Computed values

Compound & Symmetry & Method & Volume V after geometry optimisation with a machine-learned force field [Å3/atom] & ML-potential energy of formation for structures optimised with the same potential [eV atom⁻¹] & MLIP energy above competing phases (MLIP-relaxed structures) [meV atom⁻¹] \\
\hline
rhombohedral La3SbO3F3 & R3m & the learned potential PET-MAD, at its own relaxed structure and not DFT's & 18.31 & -3.721 & 43 \\
tetragonal Na2LaSiO4F & I4/mcm & the learned potential PET-MAD, at its own relaxed structure and not DFT's & 11.99 & -3.119 & 3 \\
orthorhombic cobalt beryllium boride CoBeB & Imma & the learned potential PET-OMATPES, at its own relaxed structure and not DFT's & 8.00 & -0.094 & 179 \\
monoclinic tantalum vanadium nitride Ta3V2N6 & C2/m & the learned potential PET-OMATPES, at its own relaxed structure and not DFT's & 10.42 & -1.227 & 68 \\
orthorhombic barium lead protactinium oxide Ba2Pb2Pa2O11 & Cmmm & the learned potential PET-MAD, at its own relaxed structure and not DFT's & 16.88 & -2.740 & 73 \\
Sc2Ta2B5C & Cmcm & the learned potential PET-MAD, at its own relaxed structure and not DFT's & 10.52 & -0.834 & 80 \\
orthorhombic neodymium palladium silver arsenide NdPdAg4As2 & Pmmn & the learned potential PET-OMat, at its own relaxed structure and not DFT's & 19.47 & -0.429 & 43 \\
orthorhombic samarium holmium indium oxide SmHoIn2O6 & Amm2 & the learned potential PET-OMat, at its own relaxed structure and not DFT's & 13.01 & -2.484 & 81 \\
monoclinic lithium silver fluoride Li2AgF4 & P21/c & the learned potential PET-MAD, at its own relaxed structure and not DFT's & 12.62 & -2.304 & 71 \\
orthorhombic BeCoSiO4 & I212121 & the learned potential PET-OMATPES, at its own relaxed structure and not DFT's & 9.42 & -2.395 & 87 \\
cubic intermetallic ThAuIn & F-43m & the learned potential PET-MAD, at its own relaxed structure and not DFT's & 27.11 & -0.739 & -43 \\
orthorhombic potassium silver mercury sulfide K4Ag6Hg2S7 & Fmm2 & the learned potential PET-MAD, at its own relaxed structure and not DFT's & 24.99 & -0.553 & 67 \\